Calculated properties

Q: What does r2SCAN give for monoclinic tin iridium telluride SnIrTe (space group P2₁)?
A: The electrons per atom (filled shells, Te 5s) is 1.8, the band centre from the valence band top (filled shells, Te 5s) is -12.01 eV, the electrons per atom (filled shells, Te 5p) is 4.0 and the band centre from the valence band top (filled shells, Te 5p) is -3.85 eV.

Q: What does r2SCAN give for monoclinic strontium gadolinium osmium oxide Sr₂GdOsO₆ (space group P2₁/c)?
A: The electrons per atom (filled shells, Gd 5d) is 1.3, the band centre from the valence band top (filled shells, Gd 5d) is -3.92 eV, the electrons per atom (filled shells, Gd 4f) is 7.1, the band centre from the valence band top (filled shells, Gd 4f) is -3.27 eV, the electrons per atom (filled shells, Os 5d) is 5.2 and the band centre from the valence band top (filled shells, Os 5d) is -4.42 eV.

Q: What does r2SCAN+rVV10 give for orthorhombic rubidium actinium copper sulfide RbAc₂CuS₄ (space group Cmcm)?
A: The electrons per atom (filled shells, Rb 4p) is 6.0, the band centre from the valence band top (filled shells, Rb 4p) is -10.61 eV, the electrons per atom (filled shells, Cu 3d) is 9.8, the band centre from the valence band top (filled shells, Cu 3d) is -1.28 eV, the electrons per atom (filled shells, Ac 6d) is 1.8 and the electrons per atom (filled shells, Ac 5f) is 0.5.

Task: estimate the r2SCAN result for hexagonal thorium platinum phosphide Th₂PtP₂ (space group P6₃/mmc).
Answer: electrons per atom (filled shells, Th 6d) 2.8, band centre from the Fermi level (filled shells, Th 6d) -3.08 eV, electrons per atom (filled shells, Th 5f) 0.5, band centre from the Fermi level (filled shells, Th 5f) -2.40 eV, electrons per atom (filled shells, Pt 5d) 8.8 and band centre from the Fermi level (filled shells, Pt 5d) -4.40 eV

Task: estimate the r2SCAN result for orthorhombic rubidium beryllium chromium sulfide RbBeCrS₃ (space group Cmcm).
Answer: electrons per atom (filled shells, Rb 4p) 6.0, band centre from the valence band top (filled shells, Rb 4p) -10.54 eV, electrons per atom (filled shells, Cr 3d) 4.7, band centre from the valence band top (filled shells, Cr 3d) -1.81 eV, electrons per atom (filled shells, S 3p) 4.8 and band centre from the valence band top (filled shells, S 3p) -2.37 eV

Task: estimate the r2SCAN result for orthorhombic Hf₅ZrIn₆ intermetallic (space group Cmmm).
Answer: electrons per atom (filled shells, Hf 5d) 3.1, band centre from the Fermi level (filled shells, Hf 5d) -1.78 eV, electrons per atom (filled shells, Zr 4d) 3.2, band centre from the Fermi level (filled shells, Zr 4d) -1.64 eV, electrons per atom (filled shells, In 5s) 1.0 and band centre from the Fermi level (filled shells, In 5s) -6.35 eV

Q: What does r2SCAN give for monoclinic calcium palladium tin oxide Ca₂PdSnO₆ (space group P2₁/c)?
A: The electrons per atom (filled shells, O 2p) is 5.1 and the band centre from the valence band top (filled shells, O 2p) is -2.44 eV.

Task: estimate the r2SCAN result for trigonal Sc₃Co₈In intermetallic (space group P3m1).
Answer: electrons per atom (filled shells, In 5p) 2.8 and band centre from the Fermi level (filled shells, In 5p) -3.53 eV

Task: estimate the r2SCAN result for SrIr3Sn2 (space group P6/mmm).
Answer: electrons per atom (filled shells, Ir 5d) 8.3, band centre from the Fermi level (filled shells, Ir 5d) -2.38 eV, electrons per atom (filled shells, Sn 5s) 1.4, band centre from the Fermi level (filled shells, Sn 5s) -8.46 eV, electrons per atom (filled shells, Sn 5p) 2.8 and band centre from the Fermi level (filled shells, Sn 5p) -3.98 eV

Task: estimate the r2SCAN result for monoclinic Ba₂Si₃O₈ (space group P2₁/c).
Answer: electrons per atom (filled shells, Ba 5p) 5.9, band centre from the valence band top (filled shells, Ba 5p) -10.02 eV, electrons per atom (filled shells, Si 3p) 0.9, band centre from the valence band top (filled shells, Si 3p) -4.39 eV, electrons per atom (filled shells, O 2p) 5.2 and band centre from the valence band top (filled shells, O 2p) -2.42 eV

Q: What does r2SCAN give for Fe3Ge (space group I4/mmm)?
A: The electrons per atom (filled shells, Fe 3d) is 6.8, the band centre from the Fermi level (filled shells, Fe 3d) is -2.80 eV, the electrons per atom (filled shells, Ge 4s) is 1.5, the band centre from the Fermi level (filled shells, Ge 4s) is -10.15 eV, the electrons per atom (filled shells, Ge 4p) is 3.4 and the band centre from the Fermi level (filled shells, Ge 4p) is -4.68 eV.

Task: estimate the r2SCAN+rVV10 result for K5CuPoO2 (space group P4/mmm).
Answer: electrons per atom (filled shells, K 3p) 6.0, band centre from the valence band top (filled shells, K 3p) -14.18 eV, electrons per atom (filled shells, Cu 3d) 9.5, band centre from the valence band top (filled shells, Cu 3d) -1.91 eV, electrons per atom (filled shells, Po 6p) 5.3 and band centre from the valence band top (filled shells, Po 6p) -1.37 eV

Task: estimate the r2SCAN+U result for CsLiNpO3 (space group Cmcm).
Answer: electrons per atom (filled shells, O 2p) 4.9 and band centre from the valence band top (filled shells, O 2p) -3.11 eV

Task: estimate the r2SCAN+rVV10 result for BaPtP (space group P21/c).
Answer: electrons per atom (filled shells, Ba 5p) 6.0, band centre from the Fermi level (filled shells, Ba 5p) -13.96 eV, electrons per atom (filled shells, Pt 5d) 9.1, band centre from the Fermi level (filled shells, Pt 5d) -3.97 eV, electrons per atom (filled shells, P 3p) 4.2 and band centre from the Fermi level (filled shells, P 3p) -3.70 eV

Task: estimate the r2SCAN+rVV10 result for trigonal LiMn₃Se₂S₄ (space group P3̄m1).
Answer: electrons per atom (filled shells, Mn 3d) 5.3, band centre from the Fermi level (filled shells, Mn 3d) -3.83 eV, electrons per atom (filled shells, Se 4p) 4.5, band centre from the Fermi level (filled shells, Se 4p) -3.26 eV, electrons per atom (filled shells, S 3p) 4.8 and band centre from the Fermi level (filled shells, S 3p) -3.68 eV

Task: estimate the r2SCAN result for cubic Ni₃ZnGa₃ intermetallic (space group Ia3̄d).
Answer: electrons per atom (filled shells, Ni 3d) 8.9, band centre from the Fermi level (filled shells, Ni 3d) -2.20 eV, electrons per atom (filled shells, Zn 3d) 10, band centre from the Fermi level (filled shells, Zn 3d) -7.56 eV, electrons per atom (filled shells, Ga 4s) 1.2 and band centre from the Fermi level (filled shells, Ga 4s) -7.39 eV